Computed values

CuCl···N2H4 precursor complex on the gas-phase protolysis pathway to Cu(NH2NH) + HCl, singlet
functional: ωB97X-D3(BJ)
H-Cl distance (bond that the reaction forms): 4.45 Å
H-Cl Mayer bond order (bond that the reaction forms): 0.00

gas-phase TS connecting the reactants WCl5 and C6H5OH with the products W(OC6H5)Cl4 and HCl, doublet path; second reactant: a molecular model of a phenolic hydroxyl; surface modeled: an oxidised carbon mask, or a resist
functional: ωB97X-D3(BJ)
H-Cl distance (forming bond): 1.45 Å
H-Cl Mayer bond order (forming bond): 0.66

pre-reaction complex in the gas-phase reaction of MoCl5 with Si(OH)(NH2)3 to give Mo(OSi(NH2)3)Cl4 and HCl, doublet; second reactant: a molecular model of a silanol on nitride; surface modeled: silicon nitride
functional: ωB97X-D3(BJ)
H-Cl distance (bond that the reaction forms): 2.49 Å
H-Cl Mayer bond order (bond that the reaction forms): 0.00

the transition state of the gas-phase reaction HfCl4 + Si(OH)(OSiH3)3 → Hf(OSi(OSiH3)3)Cl3 + HCl, singlet path; second reactant: a molecular model of a lone silanol; surface modeled: silica
functional: ωB97X-D3(BJ)
remark: another of the model's groups binds in the highest saddle, which may lie too low
H-Cl distance (forming bond): 1.41 Å
H-Cl Mayer bond order (forming bond): 0.69

intermediate local minimum on the potential energy surface of the gas-phase protolysis PtCl2(CO)2 + CH3OH → Pt(CH3O)Cl(CO)2 + HCl, singlet, whose only reacting bonds are the old H-O and the new Pt-O
functional: ωB97X-D3(BJ)
H-Cl distance (bond that the reaction forms): 1.94 Å
H-Cl Mayer bond order (bond that the reaction forms): 0.24

pre-reaction complex of the gas-phase reaction SiCl3(CH2CH2CH3) + Si(OOH)(OSiH3)3 → Si(OSiH3)3(OOSiCl2(CH2CH2CH3)) + HCl, singlet; second reactant: a molecular model of a hydroperoxide; surface modeled: silica
functional: ωB97X-D3(BJ)
H-Cl distance (bond that the reaction forms): 2.69 Å
H-Cl Mayer bond order (bond that the reaction forms): 0.03

the transition state of the gas-phase protolysis MoOCl4 + N2H4 → MoO(NH2NH)Cl3 + HCl, singlet path
functional: ωB97X-D3(BJ)
H-Cl distance (forming bond): 1.49 Å
H-Cl Mayer bond order (forming bond): 0.60

gas-phase TS for protolytic formation of BCl2OCH(CH3)2 from BCl3 and CH3CH(CH3)OH with release of HCl, singlet path
functional: ωB97X-D3(BJ)
H-Cl distance (forming bond): 1.56 Å
H-Cl Mayer bond order (forming bond): 0.54

BCl3···CH3OH precursor complex on the gas-phase protolysis pathway to BCl2OCH3 + HCl, singlet
functional: ωB97X-D3(BJ)
H-Cl distance (bond that the reaction forms): 2.60 Å
H-Cl Mayer bond order (bond that the reaction forms): 0.02

gas-phase TS for protolytic formation of AlCl2I from AlCl3 and HI with release of HCl, singlet path
functional: ωB97X-D3(BJ)
H-Cl distance (forming bond): 1.63 Å
H-Cl Mayer bond order (forming bond): 0.36

NbCl5···HCOOH precursor complex on the gas-phase protolysis pathway to Nb(HCOO)Cl4 + HCl, singlet
functional: ωB97X-D3(BJ)
H-Cl distance (bond that the reaction forms): 2.09 Å
H-Cl Mayer bond order (bond that the reaction forms): 0.14

the transition state of the gas-phase protolysis NbCl5 + CH3CH(CH3)OH → Nb(CH3CH(CH3)O)Cl4 + HCl, singlet path
functional: ωB97X-D3(BJ)
H-Cl distance (forming bond): 1.45 Å
H-Cl Mayer bond order (forming bond): 0.64

the transition state of the gas-phase protolysis RhCl(CO)2 + (CH3)2NNH2 → Rh(CH3N(CH3)NH)(CO)2 + HCl, singlet path
functional: ωB97X-D3(BJ)
H-Cl distance (forming bond): 1.79 Å
H-Cl Mayer bond order (forming bond): 0.41

transition state for the gas-phase silylation reaction WCl5 + SiH4 → W(SiH3)Cl4 + HCl, doublet path
functional: ωB97X-D3(BJ)
H-Cl distance (forming bond): 1.44 Å
H-Cl Mayer bond order (forming bond): 0.56

gas-phase reaction MoOCl4 + Si(OH)(CH3)(OSiH3)2 → MoO(OSi(CH3)(OSiH3)2)Cl3 + HCl, second reactant: a molecular model of a silanol beside a methyl; surface modeled: a low-k organosilicate
functional: ωB97X-D3(BJ)
H-Cl distance (new bond in the second product): 1.28 Å
H-Cl Mayer bond order (new bond in the second product): 0.99

gas-phase TS for protolytic formation of SiCl3N(CH3)2 from SiCl4 and HN(CH3)2 with release of HCl, singlet path
functional: ωB97X-D3(BJ)
H-Cl distance (forming bond): 1.78 Å
H-Cl Mayer bond order (forming bond): 0.39

GeCl4···N2H4 precursor complex on the gas-phase protolysis pathway to GeCl3NHNH2 + HCl, singlet
functional: ωB97X-D3(BJ)
H-Cl distance (bond that the reaction forms): 2.61 Å
H-Cl Mayer bond order (bond that the reaction forms): 0.04

NbCl5···CH3OH precursor complex on the gas-phase protolysis pathway to Nb(CH3O)Cl4 + HCl, singlet
functional: ωB97X-D3(BJ)
H-Cl distance (bond that the reaction forms): 2.49 Å
H-Cl Mayer bond order (bond that the reaction forms): 0.02

the transition state of the gas-phase protolysis SiCl4 + CH3OH → SiCl3OCH3 + HCl, singlet path
functional: ωB97X-D3(BJ)
H-Cl distance (forming bond): 1.68 Å
H-Cl Mayer bond order (forming bond): 0.40

the reactant complex of the gas-phase protolysis MoCl5 + HCOOH → Mo(HCOO)Cl4 + HCl, doublet
functional: ωB97X-D3(BJ)
H-Cl distance (bond that the reaction forms): 2.01 Å
H-Cl Mayer bond order (bond that the reaction forms): 0.18

prereaction adduct in the vapor-phase silylation YCl3 + SiH4 → Y(SiH3)Cl2 + HCl, singlet
functional: ωB97X-D3(BJ)
H-Cl distance (bond that the reaction forms): 3.14 Å
H-Cl Mayer bond order (bond that the reaction forms): 0.00

gas-phase TS for protolytic formation of WO(OOH)Cl3 from WOCl4 and H2O2 with release of HCl, singlet path
functional: ωB97X-D3(BJ)
H-Cl distance (forming bond): 1.49 Å
H-Cl Mayer bond order (forming bond): 0.59

transition state of the gas-phase protolysis MoOCl4 + (CH3)2NNH2 → MoO(CH3N(CH3)NH)Cl3 + HCl, singlet path
functional: ωB97X-D3(BJ)
H-Cl distance (forming bond): 1.52 Å
H-Cl Mayer bond order (forming bond): 0.58

transition state for the gas-phase silylation reaction MoCl4 + SiHCl3 → Mo(SiCl3)Cl3 + HCl, triplet path
functional: ωB97X-V
H-Cl distance (forming bond): 1.65 Å
H-Cl Mayer bond order (forming bond): 0.34

gas-phase TS for protolytic formation of BCl2N(CH3)2 from BCl3 and HN(CH3)2 with release of HCl, singlet path
functional: ωB97X-D3(BJ)
H-Cl distance (forming bond): 1.67 Å
H-Cl Mayer bond order (forming bond): 0.50

prereaction adduct in the vapor-phase silylation ScCl3 + SiH2Cl2 → Sc(SiHCl2)Cl2 + HCl, singlet
functional: ωB97X-D3(BJ)
H-Cl distance (bond that the reaction forms): 3.07 Å
H-Cl Mayer bond order (bond that the reaction forms): 0.00

gas-phase abstraction pathway from SiH3Cl + H to SiH3 + HCl
functional: ωB97X-D3(BJ)
H-Cl distance (new bond in the second product): 1.28 Å
H-Cl Mayer bond order (new bond in the second product): 0.99

saddle point for WCl5 + SiH3NHSiH3 → W(N(SiH3)2)Cl4 + HCl on the gas-phase potential energy surface, doublet path; second reactant: a molecular model of an imide bridge; surface modeled: silicon nitride
functional: ωB97X-V
H-Cl distance (forming bond): 1.44 Å
H-Cl Mayer bond order (forming bond): 0.66

gas-phase TS for protolytic formation of SiHCl2OOH from SiHCl3 and H2O2 with release of HCl, singlet path
functional: ωB97X-D3(BJ)
H-Cl distance (forming bond): 1.65 Å
H-Cl Mayer bond order (forming bond): 0.42

transition state of the gas-phase reaction HfCl4 + cyclo[NHSiH2NHSiH2] → Hf(cyclo[NSiH2NHSiH2])Cl3 + HCl, singlet path; second reactant: a molecular model of a silazane ring of two Si; surface modeled: silicon nitride
functional: ωB97X-D3(BJ)
H-Cl distance (forming bond): 1.36 Å
H-Cl Mayer bond order (forming bond): 0.79

gas-phase TS for protolytic formation of WO2(NH2NH)Cl from WO2Cl2 and N2H4 with release of HCl, singlet path
functional: ωB97X-D3(BJ)
H-Cl distance (forming bond): 1.44 Å
H-Cl Mayer bond order (forming bond): 0.68

post-reactive complex in the gas-phase reaction of IrCl3 with HI to give IrCl2I and HCl, triplet
functional: ωB97X-D3(BJ)
H-Cl distance (bond that the reaction forms): 1.30 Å
H-Cl Mayer bond order (bond that the reaction forms): 0.91